Formula	Symmetry	System	Theory	Result	expt.
CaSc2Pd3	#123	on the lattice of CaSc2Ni3	HSE	lowest optical phonon at the zone centre (negative if imaginary) 76.85 cm⁻¹	-
Li2SnS3	#44	-	r²SCAN	mean electron effective mass 0.38 electron masses	-
Pb2AlNbO6	#225	-	MACE-MPA-0 (machine-learned potential)	lowest optical phonon at the zone centre (negative if imaginary) -50.40 cm⁻¹	-
B19 MoIr	-	-2% biaxial strain in the (001) plane	LDA	theoretical band gap 0.00 eV	unstrained MoIr (Pmma): band gap 0 eV (a metal, no gap)